DFT results

crystal  space group  method  mean electron mass [electron masses]
γ-triphosphorus pentanitride  Imm2, #44  rSCAN  0.85